TiMn2B4 [Immm] by r²SCAN => formation energy from the elements -0.7 eV atom⁻¹